First-principles data

Compound & Symmetry & Case & Theory & Remark & Result \\
\hline
Ru3Co3Ge2Si4 & Amm2 & neutral Co vacancy (site 2 of 3), 36-atom cell & DFT (r2SCAN) & - & mean outward relaxation of the nearest neighbours around the defect -0.034 Å; largest atomic shift in the host crystal 0.153 Å \\
Al$_{4}$Ni$_{2}$PtRu & P4mm & neutral ruthenium-site vacancy (V$_{\mathrm{Ru}}$), 32-atom cell & DFT (r2SCAN) & - & mean outward relaxation of the nearest neighbours around the defect -0.013 Å; largest atomic shift in the host crystal 0.040 Å \\
Na$_{2}$RbCsS$_{2}$ & P4mm & neutral sulfur-site vacancy (V$_{\mathrm{S}}$) (site 1 of 2), 48-atom cell & DFT (r2SCAN) & - & mean outward relaxation of the nearest neighbours around the defect 0.003 Å; largest atomic shift in the host crystal 0.170 Å \\
Co$_{4}$YNaO$_{8}$ & F$\bar{4}$3m & neutral yttrium antisite on the cobalt site (Y$_{\mathrm{Co}}$), 28-atom cell & DFT (PBEsol) & - & mean outward relaxation of the nearest neighbours around the defect 0.251 Å \\
Ga$_{2}$Si$_{2}$O$_{7}$ & C2/m & neutral silicon antisite on the gallium site (Si$_{\mathrm{Ga}}$), 33-atom cell & DFT (r2SCAN) & - & mean outward relaxation of the nearest neighbours around the defect -0.245 Å; largest atomic shift in the host crystal 0.661 Å \\
LaAgGeTe3 & P21/m & neutral Te vacancy (next to 1 Ag, 2 Ge and 3 La), 24-atom cell & DFT (r2SCAN) & - & mean outward relaxation of the nearest neighbours around the defect -0.269 Å; largest atomic shift in the host crystal 1.147 Å \\
PtScRa$_{2}$O$_{6}$ & Fm$\bar{3}$m & neutral platinum-site vacancy (V$_{\mathrm{Pt}}$), 40-atom cell & DFT (r2SCAN) & - & mean outward relaxation of the nearest neighbours around the defect 0.180 Å; largest atomic shift in the host crystal 0.180 Å \\
AlGa$_{5}$P$_{5}$Sb & Pmm2 & neutral gallium antisite on the phosphorus site (Ga$_{\mathrm{P}}$) (site 2 of 5), 24-atom cell & DFT (r2SCAN) & - & mean outward relaxation of the nearest neighbours around the defect 0.066 Å; largest atomic shift in the host crystal 0.072 Å \\
V3Cr2Al2 & R-3m & neutral Al-on-Cr antisite, 28-atom cell & DFT (PBEsol) & - & mean outward relaxation of the nearest neighbours around the defect 0.088 Å; largest atomic shift in the host crystal 0.149 Å \\
Co$_{2}$RhFe$_{3}$ & P4/mmm & neutral iron antisite on the cobalt site (Fe$_{\mathrm{Co}}$), 24-atom cell & DFT (r2SCAN) & - & mean outward relaxation of the nearest neighbours around the defect 0.003 Å; largest atomic shift in the host crystal 0.005 Å \\
GaAl3P3As & Pm & neutral Al-on-P antisite (next to 3 Al and 1 Ga), 32-atom cell & DFT (r2SCAN) & - & mean outward relaxation of the nearest neighbours around the defect 0.160 Å; largest atomic shift in the host crystal 0.225 Å \\
Mo$_{2}$NbTa & Pmmm & neutral tantalum antisite on the molybdenum site (Ta$_{\mathrm{Mo}}$) (next to 4 Mo and 4 Ta), 32-atom cell & DFT (r2SCAN) & - & mean outward relaxation of the nearest neighbours around the defect 0.034 Å; largest atomic shift in the host crystal 0.052 Å \\
CuIn5S4Se4 & P-42m & neutral S-on-Se antisite, 28-atom cell & DFT (r2SCAN) & - & mean outward relaxation of the nearest neighbours around the defect -0.042 Å; largest atomic shift in the host crystal 0.048 Å \\
TaPt2SSe5 & P3m1 & neutral Pt vacancy (next to 3 S and 3 Se), 36-atom cell & r²SCAN+D3(BJ) & - & mean outward relaxation of the nearest neighbours around the defect 0.098 Å; largest atomic shift in the host crystal 0.252 Å \\
Zn$_{2}$Au$_{2}$Pd$_{5}$ & C2/m & neutral palladium-site vacancy (V$_{\mathrm{Pd}}$) (next to 3 Au, 6 Pd and 3 Zn), 36-atom cell & DFT (r2SCAN) & - & mean outward relaxation of the nearest neighbours around the defect -0.030 Å; largest atomic shift in the host crystal 0.148 Å \\
GeSb$_{2}$Te$_{4}$ (GST124) & R$\bar{3}$m & neutral germanium antisite on the antimony site (Ge$_{\mathrm{Sb}}$), 28-atom cell & DFT (r2SCAN) & - & mean outward relaxation of the nearest neighbours around the defect -0.110 Å; largest atomic shift in the host crystal 0.235 Å \\
In4AlN2As3 & P1 & neutral As vacancy (site 1 of 3), 30-atom cell & DFT (r2SCAN) & - & mean outward relaxation of the nearest neighbours around the defect -0.231 Å; largest atomic shift in the host crystal 0.396 Å \\
Zn$_{3}$HgBe$_{2}$Te$_{6}$ & Cm & neutral zinc-site vacancy (V$_{\mathrm{Zn}}$) (site 3 of 3), 36-atom cell & DFT (r2SCAN) & - & mean outward relaxation of the nearest neighbours around the defect -0.117 Å; largest atomic shift in the host crystal 0.193 Å \\
Cu$_{3}$Pd$_{3}$Pt & R$\bar{3}$ & neutral palladium-site vacancy (V$_{\mathrm{Pd}}$), 28-atom cell & DFT (r2SCAN) & - & mean outward relaxation of the nearest neighbours around the defect -0.042 Å; largest atomic shift in the host crystal 0.119 Å \\
Zn$_{4}$CdMgO$_{6}$ & Pm & neutral oxygen-site vacancy (V$_{\mathrm{O}}$) (site 5 of 6), 24-atom cell & hybrid DFT (HSE06) & - & mean outward relaxation of the nearest neighbours around the defect -0.062 Å; largest atomic shift in the host crystal 0.174 Å \\
FeBaSi$_{3}$ & I4mm & neutral silicon-site vacancy (V$_{\mathrm{Si}}$) (5-fold site), 25-atom cell & DFT (r2SCAN) & - & mean outward relaxation of the nearest neighbours around the defect 0.388 Å; largest atomic shift in the host crystal 0.388 Å \\
RhAgF$_{5}$ & C2/c & neutral rhodium-site vacancy (V$_{\mathrm{Rh}}$), 28-atom cell & DFT (r2SCAN) & - & mean outward relaxation of the nearest neighbours around the defect 0.318 Å; largest atomic shift in the host crystal 0.720 Å \\
ZrTa2C3 & I4/mmm & neutral Zr vacancy, 30-atom cell & DFT (r2SCAN) & - & mean outward relaxation of the nearest neighbours around the defect 0.034 Å; largest atomic shift in the host crystal 0.079 Å \\
TaW3S5Te3 & Pm & neutral Te vacancy (site 1 of 3), 24-atom cell & r²SCAN+rVV10 & - & mean outward relaxation of the nearest neighbours around the defect -0.088 Å; largest atomic shift in the host crystal 0.111 Å \\
NiSbO$_{2}$ & C222$_{1}$ & neutral antimony-site vacancy (V$_{\mathrm{Sb}}$), 32-atom cell & DFT (r2SCAN) & - & mean outward relaxation of the nearest neighbours around the defect 0.062 Å; largest atomic shift in the host crystal 2.536 Å \\
Al$_{5}$Fe & I4/mcm & neutral aluminum-site vacancy (V$_{\mathrm{Al}}$) (2-fold site), 24-atom cell & DFT (r2SCAN) & - & mean outward relaxation of the nearest neighbours around the defect 0.094 Å; largest atomic shift in the host crystal 0.158 Å \\
ZnNbSc$_{2}$ & P4/mmm & neutral niobium antisite on the scandium site (Nb$_{\mathrm{Sc}}$), 32-atom cell & DFT (r2SCAN) & - & mean outward relaxation of the nearest neighbours around the defect -0.053 Å; largest atomic shift in the host crystal 0.230 Å \\
Rh$_{4}$YSi$_{2}$ & P4$_{2}$/mnm & neutral yttrium-site vacancy (V$_{\mathrm{Y}}$), 28-atom cell & DFT (r2SCAN) & - & mean outward relaxation of the nearest neighbours around the defect -0.021 Å; largest atomic shift in the host crystal 0.239 Å \\
FeCaSbO$_{5}$ & C2/c & neutral calcium-site vacancy (V$_{\mathrm{Ca}}$), 32-atom cell & DFT (r2SCAN) & - & mean outward relaxation of the nearest neighbours around the defect 0.207 Å; largest atomic shift in the host crystal 0.370 Å \\
TiMo6Co & C2/m & neutral Mo vacancy (next to 3 Co, 10 Mo and 1 Ti), 24-atom cell & DFT (r2SCAN) & - & mean outward relaxation of the nearest neighbours around the defect -0.020 Å; largest atomic shift in the host crystal 0.060 Å \\
double perovskite OsFeCa$_{2}$O$_{6}$ & - & neutral calcium antisite on the iron site (Ca$_{\mathrm{Fe}}$), 40-atom cell & DFT (r2SCAN) & - & mean outward relaxation of the nearest neighbours around the defect 0.162 Å; largest atomic shift in the host crystal 0.211 Å \\
Co$_{2}$FeScC & P4/mmm & neutral carbon-site vacancy (V$_{\mathrm{C}}$), 30-atom cell & DFT (r2SCAN) & doubtful & mean outward relaxation of the nearest neighbours around the defect -0.125 Å; largest atomic shift in the host crystal 0.378 Å \\